1. wurtzite AlN (P63mc), Hf on Al's site next to interstitial H, charge +1, spin 1/2, about Cs symmetry, nucleus: Al with 4 N at 1.88 to 1.90 Å, 3.63 Å from the atom with the most spin: HSE06 (remark: this charge is never the stable one; the sign means little, as η is near 1) ²⁷Al CQ 1.70 MHz, asymmetry of the EFG tensor 0.94